{"compound": "AlWO3F3", "space_group": "R3", "method": "r²SCAN", "E_compound − E_competing phases [meV per atom]": 60}
{"compound": "ordered K0.75Li0.25I", "space_group": "R3m", "method": "r2SCAN+rVV10", "remark": "without LO-TO splitting", "top zone-centre optical mode [cm⁻¹]": 283}
{"compound": "KAlMo2O8 (potassium aluminum molybdate)", "space_group": "R-3", "method": "G0W0@r2SCAN, before the exciton", "calculated G₀W₀ quasiparticle gap (excitonic effects neglected) [eV]": 6.78}
{"compound": "Zn2(TeO3)Cl2", "space_group": "Pccn", "method": "r2SCAN+rVV10", "static dielectric constant κ": 8}
{"compound": "cubic zirconium nitride", "method": "r2SCAN+rVV10, for the best-conducting or the mean polarisation", "lowest plasmon energy (best-conducting or mean polarization) [eV]": 3.25}
{"compound": "KCdAs", "space_group": "P4/nmm", "system": "temperature: 300, doping: 20", "method": "r2SCAN's bands with HSE06's correction to the gap (with spin-orbit coupling)", "calculated signed energy gap E_g including SOC (negative for overlapping bands) [eV]": 0.81}
{"compound": "GdNi4B4", "space_group": "P4_2/n", "method": "r²SCAN", "remark": "the magnetic order is undecided", "magnetic moment [μ_B/atom]": 0.8}
{"compound": "CaZnH4", "space_group": "I-42m", "method": "HSE", "calculated E_g^dir [eV]": 5.09}
{"compound": "PON (phosphorus oxynitride)", "space_group": "P3_2", "method": "r2SCAN, static, by perturbation theory", "static powder d_eff [pm/V]": 1.57, "maximum static SHG coefficient for parallel polarizations [pm/V]": 2.09}
{"compound": "N-niobium(V) oxide", "space_group": "C2/m", "method": "HSE", "calculated VBM–CBM gap [eV]": 3.0, "experiment": "Nb2O5 (phase not stated): band gap = 3.48 eV"}
{"compound": "Sr2NH (strontium nitride hydride)", "space_group": "R-3m", "method": "r²SCAN", "ΔE_f [eV/atom]": -0.8}
{"compound": "Na5SnSb4", "space_group": "Cmmm", "method": "r2SCAN+rVV10", "density [g/cm^3]": 4.73, "atomization energy per atom [eV/atom]": 2.40, "N(E_F) [per eV per atom]": 0.328}
{"compound": "K8Sb2S9", "space_group": "P-3m1", "method": "r²SCAN", "magnetic moment [μ_B/atom]": 0.0}
{"compound": "CsInMo2O8", "space_group": "R-3", "system": "temperature: 300", "method": "Boltzmann equation in r2SCAN", "average κ_L (r2SCAN, 300 K) [W m-1 K-1]": 1.1}
{"compound": "Na4CuAgSb2", "space_group": "Amm2", "method": "HSE", "calculated VBM–CBM gap [eV]": 1.0}
{"compound": "Mg2Pd5Hg2Cd", "space_group": "P4/mmm", "method": "r²SCAN", "volume [Å³ per atom]": 17}